formula	symmetry	theory	bulk elastic modulus [GPa]
Al₂GaO₆Sc	No. 146	MACE-MPA-0 (machine-learned potential)	200
Ga4InN5	R-3m	PBEsol	218
Ni2SSe	P-6m2	r²SCAN+rVV10	140
AuLiMgSn	No. 216	vdW-DF-cx	67
MnZnC2O6	R-3	MACE-MPA-0 (machine-learned potential)	108
AlO₈ScTa₂	No. 3	SevenNet-l3i5 (machine-learned potential)	192
Co₂Fe₂Ni₃	No. 107	EAM (force field)	158
AlLaTe₃	No. 156	MACE-MPA-0+D3(BJ) (machine-learned potential)	21